Simulation summary

* gaseous SnH2Cl2: ωB97X-D3(BJ) electric dipole moment 2.67 D
* a-Ga2O3, Ga atom (bonded to 4 O; 3.83 Å from the defect) at an O vacancy holding one H (charge +1; as H on metal; the missing O was bonded to 3 Ga; nearest metals Ga at 1.7 Å, Ga at 1.9 Å, Ga at 2.3 Å, Ga at 3.0 Å and Ga at 3.7 Å): LAK on r2SCAN geometries (remark: such values missed their lab check; a learned potential made the glass) gallium-71 quadrupolar coupling C_Q -15.1 MHz
* HfS2 (P-3m1) with 2.08% of the Hf sites occupied by Re (3.1×10²⁰ cm⁻³), bulk layered host at its undoped r2SCAN+rVV10 lattice constants, regularly spaced neutral dopants, without spin-orbit effects: TASK on r2SCAN+rVV10 geometries (remark: not checked against measurements) magnetic moment per impurity atom 3 Bohr magnetons, site-projected magnetic moment of Re 2.41 Bohr magnetons, magnetic moment on the ligands of Re 0.10 Bohr magnetons
* Ga-doped, O-deficient tetragonal Hf0.5Zr0.5O2 (P42/nmc) with Ga on 12.5% of cation sites and compensating vacancies on 3.12% of O sites, lattice-matched to the polar phase's (111) plane under -2% biaxial strain, own minimum-energy orientation, cation disorder from a single Hf14Zr14Ga4O62 SQS: r2SCAN meta-GGA (remark: the same calculation in r2SCAN+rVV10 missed its lab check; the monoclinic phase is strongly distorted; the tetragonal cell is distorted, and is tetragonal only on average) relative phase energy with the monoclinic film taken as zero -18.4 meV per formula unit
* ordered Hf0.5Zr0.5O2 (Pc), N(O), on the O sublattice with 2 Hf and 1 Zr neighbours, average bond length 2.11 Å, total magnetization 0 μB for q = +1 and 1 μB for q = 0: HISS (remark: one charge is never the lowest (negative U); this method missed its lab check) charge-state transition level (+1/0) referenced to the VBM 2.32 eV, charge-state transition level (+1/0) under the CBM 4.17 eV
* dissociation of adsorbed CH3N into CH2N* and H* on Al-terminated Ni2Al3(10-11): optB88-vdW//rev-vdW-DF2 (remark: the same calculation in rev-vdW-DF2 missed its lab check) barrier height from the adsorbed reactant to the transition state 0.77 eV
* ZnO(10-10) (wurtzite, clean surface), surface Zn atom (bonded to 3 O, and to F of the adsorbate; level with the adsorbate-free surface's top heavy atom; Zn-O 1.89 to 2.02 Å, Zn-adsorbate F 2.07 Å) beside reacted HF (split into F (on Zn) and H (on O)), adsorbate coverage of 0.75 per nm²: HSE06 ΔSCF on r2SCAN+rVV10 geometries (remark: its lab check passed, but had no case like this; its calibration, in a metal, may not carry over; other products may be lower) BE(Zn 2p3/2) relative to E_vac of the surface prior to adsorption (single-line experimental calibration) 1026.49 eV
* cubic cadmium telluride, Ag(Cd)-P(Te), charge -1, C3v symmetry, local vibrational mode: the 2nd highest of 2: PBEsol at r2SCAN's lattice ω_harm (64-site cell, 1 k-point) 256 cm-1
* beta-silicon nitride, C(Si)-V(N), N site surrounded by 3 Si atoms averaging 1.74 Å away, m_tot(q = -1) = 0 μB, m_tot(q = -2) = 1 μB, q = -2 not in its ground-state configuration: r2SCAN meta-GGA generalized coordinate change ΔQ, charge states -1/-2 1.98 amu^½ Å, maximum atomic displacement between charge states -1 and -2 0.26 Å
* TiAl3 (titanium trialuminide) (I4/mmm), He(i), most stable position, He coordination: 1 Ti + 4 Al: r2SCAN meta-GGA shortest helium-titanium distance 1.74 Å, shortest helium-aluminum distance 2.20 Å, distance between the He atom and the closest Ti site of the perfect lattice 1.65 Å
* gas-phase protonolysis TS for GeCl4 + HBr → GeBrCl3 + HCl, on the singlet surface: ωB97X-D3(BJ) r(Ge–Cl) for the bond being broken 2.40 Å, MBO(Ge–Cl) for the breaking bond 0.59, r(H–Br) for the bond being broken 1.79 Å, MBO(H–Br) for the breaking bond 0.36, Ge···Br separation in the nascent bond 2.58 Å, forming-bond Ge-Br Mayer BO 0.64
* TiAl (P4/mmm), interstitial Ar, under 1 bar of Ar, if no compound forms: PBEsol on rescaled r2SCAN geometries (remark: not checked against measurements; run without spin, though r2SCAN would give the crystal moments) log₁₀ c_eq (dissolved Ar atoms per host atom, T = 100 °C) -111.6, log₁₀ c_eq (dissolved Ar atoms per host atom, T = 400 °C) -65.0, log₁₀ c_eq (dissolved Ar atoms per host atom, T = 800 °C) -43.4